Computed values

aqueous [Zn(C3H4N2)3(H2O)3]²⁺, octahedral, singlet, ligand bound by 3 ring N, protonated at ring N ×3; ligand, in any protonation state: imidazole / ωB97M-V/SMD//B3LYP-D4 with no outer waters / Wiberg bond order between zinc and the coordinated ring nitrogen 0.15 / Wiberg bond index between zinc and the aqua ligand 0.08